Simulation summary

* barium tetragermanate (space group P321, No. 150): DFT-r2SCAN (remark: without LO-TO splitting) highest zone-center phonon 901 cm-1
* TaAg5 (space group P4/mmm): EAM (force field) (remark: without LO-TO splitting) highest zone-center phonon 165 cm-1
* Y2CoNi4Sn3 (space group P-4m2, No. 115): PET-OMat-S (machine-learned potential) (remark: without LO-TO splitting) highest zone-center phonon 252 cm-1
* ZnAlNSe (space group R3m, No. 160): optPBE-vdW (remark: without LO-TO splitting) highest zone-center phonon 505 cm-1
* EuAgTeF (space group P4/nmm, No. 129): DFT-PBEsol (remark: without LO-TO splitting) highest zone-center phonon 246 cm-1
* Ag2NiSn (space group P4/nmm, No. 129): DFT-r2SCAN (remark: without LO-TO splitting) highest zone-center phonon 197 cm-1
* In4GaP5 (space group R-3m): MACE-MPA-0 (machine-learned potential) (remark: without LO-TO splitting) highest zone-center phonon 250 cm-1
* CoPt4 (space group I4/mmm, No. 139): EAM (force field) (remark: without LO-TO splitting) highest zone-center phonon 234 cm-1
* ZrFeRu4 (space group F-43m, No. 216): SevenNet-0 (machine-learned potential) (remark: without LO-TO splitting) highest zone-center phonon 397 cm-1
* CoAuCu4Sn6 (space group P-3m1, No. 164): MACE-MPA-0 (machine-learned potential) (remark: without LO-TO splitting) highest zone-center phonon 204 cm-1
* NaCa2GaO4 (space group I-42m, No. 121): DFT-PBEsol (remark: without LO-TO splitting) highest zone-center phonon 603 cm-1
* InGa5P6 (space group Pmm2): DFT-PBEsol (remark: without LO-TO splitting) highest zone-center phonon 379 cm-1
* Li2CdSiS2Te2 (space group C2, No. 5): DFT-r2SCAN (remark: without LO-TO splitting) highest zone-center phonon 507 cm-1
* LiCaBN2 (space group I-4m2, No. 119): AM05+U (remark: without LO-TO splitting) highest zone-center phonon 1675 cm-1
* CrNiCo4Al2 (space group R-3m): DFT-PBEsol (remark: without LO-TO splitting) highest zone-center phonon 364 cm-1
* AgSbS16F6 (space group C2/c), at 1 GPa: rVV10 (remark: without LO-TO splitting) highest zone-center phonon 591 cm-1